DFT results

| Formula | Space group | Theory | Heat of formation [eV/atom] |
|---|---|---|---|
| Rb2Mg2TeO6 | C2/m | DFT (r2SCAN) | -2.05 |
| Ba3P3N7 | P2/c | DFT (r2SCAN) | -1.15 |
| Ba2BeNpSe5 | Cmc2_1 | r²SCAN+rVV10 | -1.81 |
| V2Ir9Pt | P4/mmm | DFT (r2SCAN) | -0.34 |